Calculated properties

[r2SCAN+rVV10] GaScCs2Se4 (Fddd): field gradient Vzz (Se) = 23.0 ×10²¹ V/m², field gradient's asymmetry (Se) = 0.10
[r²SCAN] HfZr2Ir2In3 (Amm2): permittivity at 633 nm (ε1) = 2.2, permittivity at 633 nm (ε2) = 27
[r²SCAN] Ag2KCs2F7 (I4/mmm): mean Bader charge (Cs) = 0.91 e, mean Bader charge (K) = 0.91 e, mean Bader charge (Ag) = 1.20 e, mean Bader charge (F) = -0.73 e
[r²SCAN] Ti5S2 (C2/c): plasma frequency = 2.06 eV, rms Fermi velocity = 1.79 ×10⁵ m/s, resistivity times mean free path = 22.6 ×10⁻¹⁶ Ω m², lowest plasma frequency = 1.58 eV, highest plasma frequency = 2.42 eV, resistivity times mean free path along best axis = 16.8 ×10⁻¹⁶ Ω m²
[r²SCAN] Bi2Al2Sc5 (Cmce): reflectance (450 nm) = 39 %, reflectance (550 nm) = 39 %, reflectance (633 nm) = 43 %, reflectance (650 nm) = 44 %
[r2SCAN+U] PuK2Cs3F9 (P-3m1): mean Bader basin volume (Cs) = 38.1 Å³, mean Bader basin volume (K) = 18.5 Å³, mean Bader basin volume (Pu) = 16.4 Å³, mean Bader basin volume (F) = 18.3 Å³
[r2SCAN+rVV10] La3SeI7 (P3m1): energy above hull = 94 meV/atom, cohesive energy = 4.09 eV/atom, density = 4.66 g/cm³, formation energy with spin-orbit coupling = -1.754 eV/atom
[HSE06] MnKFrCl4 (P2_1/m): calculated band gap = 5.20 eV
[r²SCAN] Cu5CoY6 (Immm): magnetic moment = 0.00 μB per atom
[r2SCAN+rVV10] Np2BiTl3S6 (C2/m): sizes of spin moments (with spin-orbit coupling, Np) = 3.41 μB
[r2SCAN+U] VTi3Li3O8 (C2/m): volume = 9.9 Å³ per atom
[r2SCAN+rVV10] RbCsAs2P (Fmmm): volume = 35.6 Å³ per atom